First-principles data

crystal; space group; case; theory; defect relaxation volume away from the fault, in the bulk-like region [Å^3]
Al (aluminum); #225; substitutional Os on the Al site at the (111) intrinsic stacking fault; r2SCAN (VASP); -7.5